transition-state theory on rev-vdW-DF2//r²SCAN+rVV10 run on amorphous SiO2 surface with an OH density of 4.1 nm⁻², reaction O-H* + Hf(OtBu)4 → O-Hf(OtBu)3* + tBuOH (Hf(OtBu)4 = tetrakis(tert-butoxo)hafnium) at a full inhibitor layer of (dimethylamino)trimethylsilane (bound by SiMe3(NMe2) + H* → SiC3H9* + C2H7N; 2.8 per nm²), 1.45 nm² cell, gas at 10 Pa (remark: not checked against measurements; from a constrained structure, not a true saddle; one patch of a glass that a learned potential made; the slab has a lower form; with estimated vibrations) finished: Arrhenius activation energy of the surface reaction starting from the adsorbed state at 250 °C = 2.49 eV, log10(k/s⁻¹) from the adsorbed state at 250 °C = -15.3, base-10 logarithm of the reactive sticking coefficient, 250 °C = -30.0